PtPdSi [Pm], Cu substituting for Pt (site 1 of 3), 1 in 12 / GGA-PBEsol / substitution energy: 0.88 eV
(10-10)-oriented Mg6Y2Zr surface [P6/mmm, hexagonal], 7.7 Å thin film / v2-sregTM / E_vac − EF: 3.82 eV
Cu3V2O8, (001) film, about 12 Å thick, with S for the outermost O / HSE (remark: doubtful) / net magnetic moment μ: 0.08 μB/atom
RuAgCu2 [P3m1, trigonal] / GGA-PBEsol / atomic volume: 13.3 Å^3/atom
scheelite-type ZrSiO4, iron atom occupying a silicon lattice site (Fe(Si)), 1 in every 8 substituted / GGA-PBEsol / substitution energy: 5.63 eV
BaAl2Sn2 [P4/nmm, tetragonal] / GGA-PBEsol (remark: without LO-TO splitting) / maximum zone-center phonon frequency (no LO-TO splitting): 277 cm-1
ordered W0.75Mo0.25S0.75Se1.25 [Pm, monoclinic], iron atom occupying a molybdenum lattice site (Fe(Mo)), 1 in every 4 substituted / rVV10 / substitution energy: 2.59 eV
Ru2Rh9Pt [P4/mmm, tetragonal], neutral rhodium vacancy defect (Vac(Rh)) (site 4 of 4), 48-atom host supercell / vdW-DF2 / D(E) averaged from about 0.4 eV below to about 0.4 eV above EF: 1.281 states/eV per atom
HfMnPd14 [P4/mmm] / GGA-PBEsol / D(E) averaged from about 0.4 eV below to about 0.4 eV above EF: 1.069 states/eV per atom / degree of spin polarisation around EF: -0.51 % / largest on-site spin moment: 3.915 Bohr magnetons
ordered ZnS0.75Te0.25 [Cm, monoclinic] / B1WC / median optical transition energy: 6.519 eV
ZrV2SnSe8 [C2, monoclinic], isolated sheet, 1-layer-thick film / r²SCAN (remark: doubtful: the cells may differ in a second way, such as a distortion that only some of them made, so their differences needn't come from the stated change) / calculated band gap: 0.00 eV
CsNaSe [P4/nmm, tetragonal], neutral selenium self-interstitial (Se(i)), relative to the pure elements, supercell of 24 atoms / MS0 (remark: doubtful: it includes the strain energy of another functional's geometry) / ΔEf: 0.51 eV